Relaxed structures from a DFT study of Ge on Al's site at the Sb core of the 30° Shockley partial in AlSb (F-43m)

They can include metastable forms and reference structures, such as a clean host or a free molecule. Learned potentials proposed many of the starting structures, and made any amorphous part.

The defect in the dipole's cell (Al287GeSb288, charge -2, net moment 1 μB), relaxed in r2SCAN:
576
Lattice="23.3494 -21.4254 1.0394 22.1577 21.4254 -0.9375 0 0 17.4789" pbc="T T T"
Sb 13.617 10.24 -0.404
Al 16.158 11.124 -0.267
Al 31.305 11.154 -0.331
Sb 18.739 6.679 -0.219
Sb 26.321 6.67 -0.184
Al 21.267 7.561 -0.182
Al 28.835 7.56 -0.242
Sb 21.24 10.237 -0.194
Sb 28.802 10.231 -0.244
Al 23.765 11.127 -0.187
Sb 16.186 13.807 -0.237
Al 18.726 14.693 -0.158
Al 26.292 14.699 -0.174
Al 26.394 3.998 -0.126
Sb 23.77 13.802 -0.144
Sb 18.788 17.369 -0.064
Sb 26.324 17.372 -0.083
Al 21.327 18.277 -0.032
Sb 14.115 -0.491 0.072
Al 29.274 -3.123 0.247
Al 14.141 -3.171 0.258
Sb 31.918 -7.569 0.42
Sb 34.468 -3.914 0.411
Al 11.698 -6.858 0.468
Al 34.449 -6.62 0.52
Sb 11.709 -4.233 0.462
Sb 9.145 -7.618 0.65
Al 6.678 -3.129 0.803
Al 37.028 -3.068 0.907
Sb 6.772 -0.445 1.07
Al 4.302 0.465 1.086
Sb 44.865 -0.467 1.174
Al 42.378 0.447 1.233
Sb 4.615 3.13 1.341
Sb 37.193 -0.407 1.363
Al 7.198 3.951 1.444
Sb 7.255 6.646 1.525
Al 37.583 4.08 1.612
Sb 37.626 6.741 1.649
Al 9.802 7.523 1.706
Sb 12.449 3.051 1.832
Sb 35.075 3.258 1.805
Al 32.593 7.622 1.799
Sb 32.578 10.278 1.825
Al 12.348 11.16 1.757
Sb 10.441 -0.686 1.924
Al 14.973 3.987 1.947
Sb 14.918 6.67 1.862
Sb 30.101 6.678 1.934
Sb 17.436 10.24 1.931
Al 30.164 4.003 1.999
Sb 22.539 6.673 2.01
Al 17.452 7.56 1.953
Al 25.059 7.561 2.001
Sb 25.027 10.234 1.993
Al 19.969 11.125 1.989
Al 27.546 11.126 1.95
Sb 19.983 13.802 2.03
Sb 27.54 13.796 1.992
Sb 32.743 -0.456 2.114
Sb 20.092 3.113 2.055
Sb 27.66 3.105 2.064
Al 22.61 3.999 2.071
Al 22.512 14.696 2.051
Sb 22.558 17.37 2.145
Al 25.084 18.278 2.124
Sb 17.787 -0.459 2.23
Sb 25.31 -0.463 2.212
Al 12.834 0.412 2.217
Al 20.275 0.443 2.21
Al 27.818 0.432 2.175
Sb 20.398 -18.299 2.396
Al 22.922 -17.395 2.366
Sb 22.997 -14.718 2.442
Al 22.998 -6.692 2.44
Sb 15.401 -4.044 2.446
Sb 22.937 -4.019 2.362
Al 17.894 -3.131 2.368
Al 25.457 -3.135 2.372
Al 17.98 -13.807 2.499
Al 25.527 -13.829 2.46
Sb 25.553 -11.151 2.482
Sb 17.984 -11.137 2.521
Al 20.501 -10.251 2.476
Al 28.091 -10.277 2.542
Sb 20.479 -7.578 2.451
Sb 28.08 -7.595 2.5
Al 15.44 -6.714 2.514
Sb 30.569 -4.018 2.475
Al 33.094 -3.081 2.527
Al 12.956 -10.315 2.642
Sb 12.954 -7.669 2.649
Al 30.612 -6.697 2.579
Al 10.435 -3.281 2.608
Al 35.056 0.719 2.613
Sb 33.172 -11.198 2.69
Sb 35.719 -7.564 2.737
Al 7.893 -6.723 2.857
Sb 7.904 -4.059 2.946
Al 38.268 -6.707 2.977
Sb 38.324 -4.027 3.068
Al 40.887 -3.148 3.17
Sb 3.038 -0.465 3.235
Ge 8.246 0.287 3.336
Al 0.56 0.454 3.298
Sb 41.14 -0.478 3.402
Al 38.648 0.396 3.503
Sb 8.503 3.025 3.63
Sb 38.803 3.098 3.747
Sb 11.078 6.584 3.916
Al 36.374 7.617 3.856
Al 11.096 3.865 3.972
Al 33.874 4.183 4.001
Sb 33.835 6.821 3.992
Al 13.61 7.536 4.024
Sb 13.615 10.236 3.967
Al 31.318 11.149 4.031
Al 28.841 7.571 4.124
Sb 28.807 10.241 4.124
Al 16.154 11.128 4.105
Sb 16.177 13.814 4.137
Sb 16.279 3.108 4.166
Sb 31.432 3.107 4.171
Al 18.802 4 4.222
Al 26.392 3.998 4.242
Sb 18.738 6.676 4.152
Sb 26.328 6.672 4.184
Al 21.265 7.56 4.188
Sb 21.24 10.235 4.175
Al 23.765 11.126 4.183
Sb 23.771 13.8 4.223
Al 18.718 14.694 4.218
Al 26.293 14.699 4.192
Al 31.525 0.41 4.324
Sb 23.883 3.106 4.267
Sb 18.773 17.371 4.32
Sb 26.331 17.37 4.278
Al 21.311 18.277 4.346
Sb 21.539 -0.455 4.407
Sb 29.027 -0.464 4.405
Al 16.491 0.438 4.381
Al 24.042 0.434 4.388
Sb 24.165 -18.294 4.546
Al 21.664 -3.127 4.537
Sb 14.012 -0.476 4.458
Al 19.146 -17.402 4.598
Al 26.71 -17.393 4.571
Sb 26.788 -14.716 4.647
Al 21.738 -13.827 4.635
Sb 24.266 -7.585 4.635
Al 19.213 -6.69 4.636
Sb 19.156 -4.018 4.564
Sb 26.738 -4.03 4.581
Al 14.121 -3.151 4.616
Al 29.261 -3.128 4.624
Sb 19.219 -14.722 4.669
Al 29.342 -13.865 4.739
Sb 29.371 -11.172 4.739
Sb 21.757 -11.149 4.659
Al 16.726 -10.25 4.717
Al 24.283 -10.261 4.663
Sb 16.703 -7.583 4.699
Al 26.796 -6.705 4.668
Sb 14.22 -11.154 4.82
Sb 31.922 -7.571 4.788
Al 11.677 -6.761 4.819
Sb 11.655 -4.111 4.811
Sb 34.485 -3.914 4.776
Al 31.908 -10.27 4.851
Al 34.455 -6.622 4.887
Sb 9.153 -7.616 5.011
Al 6.685 -3.124 5.176
Al 35.114 0.719 5.229
Al 37.067 -3.104 5.257
Al 4.289 0.464 5.422
Sb 6.742 -0.464 5.526
Sb 44.81 -0.465 5.573
Al 42.317 0.444 5.642
Sb 37.424 -0.477 5.715
Sb 4.624 3.125 5.706
Al 7.223 3.914 5.831
Sb 7.261 6.622 5.885
Al 37.609 4.081 5.951
Sb 37.635 6.741 6.018
Sb 35.118 3.235 6.129
Al 9.804 7.516 6.069
Al 12.347 11.16 6.127
Sb 10.27 -0.605 6.203
Sb 12.444 3.033 6.215
Sb 14.916 6.666 6.233
Al 32.588 7.64 6.203
Sb 32.575 10.296 6.211
Al 14.959 3.981 6.319
Al 30.155 4.012 6.337
Sb 30.097 6.688 6.304
Al 17.448 7.558 6.321
Sb 17.436 10.238 6.298
Al 27.545 11.128 6.32
Sb 20.09 3.113 6.427
Sb 27.652 3.108 6.433
Al 22.608 3.997 6.443
Sb 22.539 6.671 6.38
Al 25.059 7.56 6.369
Sb 25.027 10.233 6.362
Al 19.97 11.123 6.357
Sb 19.987 13.798 6.396
Sb 27.541 13.796 6.359
Al 22.516 14.695 6.417
Sb 32.962 -0.396 6.467
Sb 22.567 17.369 6.508
Al 25.093 18.281 6.485
Sb 17.756 -0.453 6.586
Sb 25.28 -0.466 6.601
Al 12.661 0.364 6.613
Al 20.254 0.441 6.571
Al 27.777 0.434 6.574
Al 22.911 -17.395 6.74
Sb 22.931 -4.02 6.738
Al 17.876 -3.124 6.736
Al 25.45 -3.136 6.746
Sb 20.384 -18.301 6.77
Sb 22.993 -14.717 6.814
Al 25.525 -13.826 6.832
Al 20.502 -10.249 6.849
Sb 20.476 -7.577 6.827
Al 22.995 -6.693 6.813
Sb 15.378 -4.025 6.813
Sb 30.595 -3.996 6.838
Al 17.985 -13.802 6.868
Sb 17.985 -11.133 6.895
Sb 25.556 -11.147 6.851
Al 28.094 -10.269 6.907
Sb 28.091 -7.585 6.867
Al 15.429 -6.694 6.882
Al 30.625 -6.681 6.945
Al 33.126 -3.046 6.884
Al 12.945 -10.274 7.009
Sb 12.931 -7.618 7.002
Al 10.395 -3.12 6.982
Sb 33.173 -11.204 7.057
Sb 35.715 -7.565 7.109
Al 7.895 -6.722 7.217
Sb 7.911 -4.069 7.311
Al 38.261 -6.704 7.359
Sb 38.307 -4.021 7.466
Al 40.867 -3.139 7.554
Sb 3.051 -0.463 7.592
Al 8.312 0.332 7.704
Al 0.578 0.455 7.656
Sb 41.051 -0.461 7.825
Al 38.549 0.471 7.962
Sb 8.523 3.025 8.027
Sb 38.787 3.146 8.132
Al 36.371 7.617 8.22
Al 11.089 3.893 8.332
Al 33.872 4.061 8.343
Sb 11.085 6.603 8.287
Sb 33.86 6.732 8.349
Sb 13.62 10.243 8.336
Al 13.614 7.545 8.392
Al 31.309 11.171 8.404
Sb 16.273 3.107 8.535
Sb 31.396 3.134 8.529
Sb 18.736 6.677 8.521
Al 28.836 7.568 8.497
Sb 21.24 10.236 8.545
Sb 28.806 10.24 8.494
Al 16.16 11.126 8.473
Sb 16.187 13.808 8.503
Al 31.61 0.471 8.61
Sb 23.881 3.105 8.64
Al 18.795 4 8.592
Al 26.393 4 8.615
Sb 26.322 6.673 8.556
Al 21.264 7.56 8.558
Al 23.765 11.127 8.552
Sb 23.772 13.801 8.593
Al 18.727 14.693 8.583
Al 26.293 14.702 8.558
Sb 26.331 17.373 8.646
Sb 29.104 -0.455 8.738
Al 16.463 0.435 8.748
Sb 18.791 17.369 8.678
Al 21.33 18.277 8.711
Sb 13.982 -0.467 8.82
Sb 21.503 -0.455 8.782
Al 24.01 0.432 8.769
Sb 24.17 -18.294 8.91
Al 26.714 -17.396 8.932
Sb 19.137 -4.014 8.934
Sb 26.749 -4.023 8.947
Al 21.649 -3.127 8.908
Al 19.148 -17.396 8.975
Sb 19.219 -14.718 9.041
Sb 26.791 -14.718 9.013
Al 21.74 -13.825 9.007
Sb 21.762 -11.148 9.029
Al 24.287 -10.259 9.033
Sb 24.273 -7.583 9.003
Al 19.2 -6.687 9.007
Al 26.802 -6.7 9.035
Al 14.098 -3.134 8.992
Al 29.276 -3.123 8.986
Al 29.345 -13.862 9.091
Sb 29.371 -11.17 9.101
Al 16.716 -10.248 9.086
Sb 16.687 -7.578 9.068
Sb 14.202 -11.141 9.185
Al 31.908 -10.271 9.215
Sb 31.918 -7.572 9.157
Al 11.665 -6.718 9.186
Sb 11.623 -4.07 9.163
Sb 34.468 -3.915 9.151
Al 34.449 -6.621 9.259
Sb 9.15 -7.602 9.379
Al 6.689 -3.132 9.53
Al 37.029 -3.07 9.648
Sb 6.781 -0.458 9.772
Al 4.317 0.46 9.778
Sb 44.864 -0.468 9.938
Al 42.378 0.445 9.987
Sb 37.194 -0.409 10.106
Sb 4.63 3.128 10.069
Al 7.216 3.967 10.171
Sb 7.256 6.66 10.25
Al 37.583 4.079 10.352
Sb 37.627 6.74 10.387
Al 9.805 7.529 10.436
Sb 35.075 3.259 10.544
Al 32.594 7.633 10.537
Al 12.35 11.163 10.496
Sb 12.442 3.047 10.577
Sb 14.917 6.671 10.602
Sb 32.576 10.292 10.562
Sb 10.271 -0.58 10.683
Al 14.956 3.986 10.687
Al 30.165 4.008 10.737
Sb 22.535 6.669 10.75
Sb 30.103 6.684 10.672
Al 17.45 7.561 10.692
Al 25.055 7.559 10.741
Sb 17.438 10.241 10.67
Sb 25.025 10.232 10.732
Al 19.971 11.127 10.728
Al 27.543 11.127 10.688
Sb 27.537 13.795 10.727
Sb 20.082 3.11 10.796
Sb 27.661 3.107 10.802
Al 22.602 3.995 10.812
Sb 19.989 13.805 10.769
Al 22.519 14.7 10.788
Sb 25.312 -0.464 10.948
Sb 32.745 -0.456 10.852
Al 27.819 0.434 10.912
Sb 22.575 17.375 10.884
Al 25.105 18.286 10.857
Sb 17.713 -0.45 10.971
Al 12.663 0.384 10.989
Al 20.221 0.438 10.95
Sb 20.399 -18.3 11.137
Al 22.923 -17.396 11.107
Sb 22.936 -4.019 11.1
Al 17.86 -3.121 11.11
Al 25.457 -3.135 11.111
Sb 22.999 -14.719 11.183
Al 17.98 -13.805 11.239
Al 25.53 -13.83 11.2
Sb 25.555 -11.152 11.221
Al 20.502 -10.25 11.215
Sb 20.478 -7.578 11.189
Sb 28.082 -7.594 11.236
Al 22.998 -6.692 11.179
Sb 15.359 -4.019 11.186
Sb 30.571 -4.018 11.213
Sb 17.985 -11.135 11.258
Al 28.092 -10.275 11.273
Al 15.417 -6.688 11.256
Al 30.613 -6.697 11.316
Al 33.095 -3.081 11.266
Sb 33.175 -11.193 11.427
Al 12.935 -10.248 11.378
Sb 12.907 -7.582 11.379
Al 10.379 -3.108 11.352
Al 35.056 0.719 11.353
Sb 35.721 -7.562 11.477
Al 7.891 -6.727 11.586
Al 38.27 -6.706 11.717
Sb 7.909 -4.075 11.672
Sb 38.327 -4.026 11.809
Al 40.89 -3.149 11.912
Sb 3.103 -0.456 11.977
Al 0.607 0.449 12.045
Al 8.209 0.403 11.951
Sb 41.141 -0.479 12.153
Al 38.648 0.395 12.248
Sb 8.493 3.068 12.371
Sb 38.805 3.096 12.486
Al 36.37 7.627 12.583
Al 11.072 3.897 12.683
Al 33.873 4.185 12.739
Sb 11.081 6.607 12.657
Sb 33.834 6.825 12.728
Sb 13.619 10.243 12.707
Al 13.613 7.544 12.762
Al 16.158 11.132 12.844
Al 31.319 11.151 12.772
Sb 16.266 3.103 12.906
Sb 31.432 3.108 12.909
Sb 18.733 6.672 12.892
Sb 26.327 6.672 12.922
Al 21.261 7.558 12.928
Al 28.84 7.573 12.862
Sb 21.24 10.234 12.914
Sb 28.807 10.243 12.862
Al 23.765 11.127 12.921
Sb 16.181 13.817 12.876
Al 26.299 14.701 12.93
Sb 23.882 3.105 13.005
Al 18.793 3.995 12.964
Al 26.392 3.997 12.981
Sb 23.775 13.802 12.962
Al 18.723 14.697 12.957
Sb 26.342 17.376 13.021
Sb 21.533 -0.456 13.127
Sb 29.028 -0.465 13.141
Al 16.425 0.433 13.148
Al 24.038 0.433 13.118
Al 31.526 0.411 13.061
Sb 18.782 17.374 13.059
Al 21.323 18.279 13.083
Sb 13.92 -0.477 13.227
Sb 24.175 -18.295 13.282
Al 19.149 -17.403 13.337
Al 26.721 -17.401 13.298
Sb 19.149 -4.018 13.291
Sb 26.74 -4.032 13.318
Al 21.658 -3.127 13.271
Sb 19.221 -14.723 13.407
Sb 26.794 -14.72 13.385
Al 21.741 -13.828 13.374
Sb 21.76 -11.15 13.397
Al 24.286 -10.262 13.401
Al 16.724 -10.248 13.45
Sb 16.698 -7.581 13.425
Sb 24.269 -7.587 13.373
Al 19.209 -6.689 13.37
Al 26.798 -6.708 13.406
Al 14.094 -3.142 13.38
Al 29.263 -3.128 13.362
Al 29.34 -13.846 13.461
Sb 29.37 -11.158 13.473
Sb 14.213 -11.141 13.534
Sb 31.923 -7.567 13.527
Sb 34.485 -3.913 13.515
Al 31.91 -10.265 13.587
Al 11.644 -6.69 13.579
Al 34.456 -6.62 13.626
Sb 11.592 -4.017 13.561
Sb 9.144 -7.613 13.75
Al 6.711 -3.151 13.897
Al 37.067 -3.103 13.996
Al 35.11 0.72 13.968
Sb 6.899 -0.475 14.114
Al 4.408 0.452 14.162
Sb 44.837 -0.463 14.312
Al 42.336 0.444 14.383
Sb 4.639 3.127 14.441
Sb 37.419 -0.476 14.455
Al 7.207 3.994 14.532
Sb 7.255 6.678 14.62
Al 37.608 4.082 14.685
Sb 37.635 6.742 14.744
Al 9.806 7.535 14.807
Sb 12.41 3.039 14.947
Sb 35.118 3.237 14.867
Al 32.587 7.637 14.942
Al 12.35 11.166 14.866
Sb 14.908 6.657 14.974
Sb 30.096 6.686 15.042
Sb 17.434 10.234 15.037
Sb 32.574 10.293 14.951
Al 14.949 3.968 15.058
Al 30.155 4.01 15.075
Sb 22.538 6.67 15.118
Al 17.444 7.552 15.062
Al 25.058 7.557 15.108
Sb 25.023 10.229 15.102
Al 19.969 11.121 15.097
Al 27.541 11.118 15.06
Sb 19.99 13.798 15.136
Sb 27.53 13.786 15.104
Sb 32.96 -0.395 15.207
Sb 20.092 3.111 15.163
Sb 27.652 3.106 15.171
Al 22.61 3.996 15.181
Al 22.52 14.696 15.156
Sb 22.576 17.372 15.248
Al 25.104 18.284 15.226
Sb 17.78 -0.46 15.302
Sb 25.282 -0.468 15.331
Al 20.272 0.44 15.297
Al 27.778 0.433 15.309
Al 12.688 0.4 15.442
Sb 20.391 -18.3 15.509
Al 22.919 -17.398 15.477
Al 22.996 -6.694 15.548
Sb 15.388 -4.042 15.543
Sb 22.933 -4.022 15.469
Al 17.884 -3.131 15.47
Al 25.452 -3.138 15.481
Sb 22.997 -14.72 15.553
Al 17.986 -13.804 15.603
Al 25.529 -13.828 15.569
Sb 17.986 -11.135 15.626
Sb 25.557 -11.148 15.591
Al 20.503 -10.25 15.584
Al 28.095 -10.27 15.648
Sb 20.477 -7.579 15.557
Sb 28.091 -7.586 15.608
Al 15.434 -6.71 15.618
Sb 30.595 -3.996 15.578
Al 33.125 -3.046 15.624
Al 12.946 -10.288 15.731
Sb 12.934 -7.634 15.713
Al 30.625 -6.681 15.685
Sb 33.175 -11.19 15.798
Sb 35.717 -7.559 15.849
Al 10.399 -3.293 15.856
Al 7.885 -6.753 15.963
Al 38.264 -6.701 16.097
Sb 7.88 -4.098 16.066
Sb 38.308 -4.019 16.204
Al 40.869 -3.137 16.29
Sb 3.119 -0.458 16.323
Sb 10.428 -0.689 16.43
Al 8.039 0.442 16.382
Al 0.626 0.45 16.387
Sb 41.05 -0.459 16.556
Al 38.548 0.475 16.697
Sb 8.479 3.085 16.734
Sb 38.786 3.15 16.868
Sb 11.076 6.606 17.029
Al 36.374 7.603 16.951
Al 11.074 3.897 17.071
Al 33.87 4.058 17.082
Sb 33.86 6.727 17.087
Al 13.611 7.542 17.133
Al 31.607 0.469 17.35
Sb 16.284 3.106 17.272
Sb 31.395 3.132 17.268
Al 18.805 4.004 17.329
Sb 23.884 3.104 17.377
Sb 21.522 -0.458 17.509
Sb 29.1 -0.456 17.477
Al 16.573 0.443 17.49
Al 24.023 0.431 17.502
Sb 24.177 -18.295 17.649
Al 21.66 -3.129 17.642
Al 19.149 -17.395 17.712
Al 26.72 -17.399 17.668
Al 21.74 -13.825 17.744
Sb 24.272 -7.582 17.742
Al 19.209 -6.694 17.741
Sb 19.152 -4.022 17.664
Sb 26.747 -4.024 17.686
Sb 19.218 -14.717 17.778
Sb 26.793 -14.72 17.753
Al 29.342 -13.857 17.843
Sb 29.37 -11.167 17.849
Sb 21.761 -11.147 17.767
Al 16.721 -10.261 17.821
Al 24.286 -10.259 17.771
Sb 16.698 -7.592 17.799
Al 26.802 -6.701 17.776
Sb 14.209 -11.16 17.906
Al 31.908 -10.268 17.959
